Calculations on aqueous [Pt(C2H4NO2)(OH)(H2O)] (square planar, singlet, ligand bound by 1 amine N and 1 carboxyl O; ligand, in any protonation state: glycinate) with ωB97M-V/SMD//B3LYP-D4 with no outer waters yield a Wiberg bond order between platinum and the ligand's amine nitrogen of 0.50, a Wiberg bond index between Pt and the carboxyl O of the ligand of 0.34, a WBI of the Pt–O(hydroxide) bond of 0.50 and a platinum–water Wiberg bond order (WBO) of 0.29.